First-principles data

| Compound | Case | Functional | Remark | net charge on the attacked Al by Bader partitioning [e] | net Bader charge on the departing O [e] | net atomic charge of the molecule's attacking H from Bader analysis [e] | Partial charge (Bader) on the transferred H [e] |
|---|---|---|---|---|---|---|---|
| Zr2Al2O7 (amorphous) | reaction Al-O + H2 → Al-H + H-O of one molecule with one Al-O bond, at one 1.81 Å bond picked for a low transition state, with the attacked Al bonded to 5 O, and the leaving O to 1 Al and 2 Zr at angles of 101° and 125° to the bond, at the transition state | r2SCAN+rVV10 | a learned potential made the glass; other bonds change too; the attacked bond doesn't fully break | 2.51 | -1.38 | -0.58 | 0.46 |
| HfAl2O5 (amorphous) | reaction Al-O + H2 → Al-H + H-O of one molecule with one Al-O bond, in the product state for one representative 1.82 Å Al–O bond, attacked Al initially coordinated by 5 O, leaving O by 3 Al at 98° and 132° to that bond | r2SCAN+rVV10 | a learned potential made the glass; other bonds change too; the attacked bond doesn't fully break | 2.48 | -1.50 | -0.77 | 0.63 |